crystal & space group & functional & reflectance (450 nm) [%] & reflectance (550 nm) [%] & reflectance (633 nm) [%] & reflectance (650 nm) [%] \\
\hline
Ti8C3N4 & C2/m & r2SCAN & 39 & 48 & 54 & 55 \\
tetragonal FePt2Cu & I4/mmm & r2SCAN & 64 & 65 & 63 & 63 \\
LaRh3As & I4mm & r2SCAN & 52 & 54 & 55 & 55 \\
tetragonal Sr2CuAl7 & P-4m2 & r2SCAN & 62 & 59 & 60 & 59 \\
BaPdCuSn2 & P4/nmm & r2SCAN & 29 & 60 & 66 & 66 \\
monoclinic SrCa3Ir & C2/m & r2SCAN & 43 & 46 & 56 & 58 \\
orthorhombic Nb12MoAl3 & Pmmm & r2SCAN & 59 & 63 & 65 & 65 \\
orthorhombic ScAu2Si & Cmcm & r2SCAN & 51 & 51 & 52 & 52 \\
rhombohedral Sc4Ni2PdAg & R-3m & r2SCAN & 34 & 42 & 43 & 44 \\
hexagonal Sc3Ni2Al4 & P-6 & r2SCAN & 51 & 57 & 58 & 58 \\
rhombohedral La6Zn7 & R-3m & r2SCAN & 66 & 70 & 71 & 71 \\
CaYIn2Te4 & P2/m & r2SCAN+rVV10 & 34 & 36 & 33 & 32 \\
cubic YRhPdSn & F-43m & r2SCAN & 42 & 41 & 48 & 50 \\
Mg4NiPtIn2 & P-6m2 & r2SCAN & 55 & 59 & 57 & 56 \\
monoclinic Sr2CuAg2 & C2/m & r2SCAN & 58 & 60 & 60 & 62 \\
monoclinic Au2F & C2 & r2SCAN & 33 & 38 & 44 & 45 \\
Ca2GaSn2 & C2/m & r2SCAN & 59 & 50 & 52 & 52 \\
tetragonal Hf2TaSi2 & P4/mbm & r2SCAN & 45 & 47 & 49 & 50 \\
tetragonal YMg2Ni2 & I4/mmm & r2SCAN & 62 & 61 & 63 & 64 \\
tetragonal ZnGaSb2 & I-42d & r2SCAN+rVV10 & 29 & 23 & 13 & 15 \\
orthorhombic HfZr3 & Imm2 & r2SCAN & 60 & 64 & 62 & 61 \\
PdBe12 & I4/mmm & r2SCAN & 49 & 42 & 49 & 49 \\
ZrRhPt & P63/mmc & r2SCAN & 55 & 56 & 56 & 55 \\
hexagonal ErCo6Ge6 & P6/mmm & r2SCAN & 47 & 46 & 45 & 45 \\